monoclinic Ni2AuAgSn4 (C2/m), (010)-oriented surface, thickness t = 6.1 Å / r²SCAN+rVV10 / surface formation energy: 1.21 J/m²
CoPd5 (Cmmm) / HSE06 / total magnetic moment per atom: 0.68 μB/atom
rhombohedral InAl4P3Sb2 (R3m), (11-20)-oriented surface, thickness t = 8.2 Å / r²SCAN+SOC (remark: doubtful: it includes the strain energy of another functional's geometry) / surface formation energy: 0.64 J/m²
monoclinic thallium monotelluride (C2/c), Cd(Tl) center, 1 of 16 replaced / PET-OMAD-S (machine-learned potential) / substitution energy E_sub: 0.10 eV
tetragonal nickel rhodite, Br(O) center, 1 of 16 replaced / PBEsol / substitution energy E_sub: 2.26 eV
CaPdO3 (P6322) / SevenNet-0 (machine-learned potential) / G_Hill: 33.13 GPa / E_VRH: 88.71 GPa / elastic stiffness c11: 127.2 GPa / elastic stiffness c12: 74.45 GPa / elastic stiffness c13: 67.73 GPa / elastic stiffness c33: 151.2 GPa
Cu2FeAlO4 (P-3m1), (11-20) surface, 4.2 Å film / PBEsol / maximum site-projected spin moment: 2.894 Bohr magnetons
monoclinic Zr2AlSi2 (C2/c), (010)-oriented surface, thickness t = 10.4 Å / r2SCAN / D(E) averaged from about 0.2 eV below to about 0.2 eV above EF: 0.423 states/eV per atom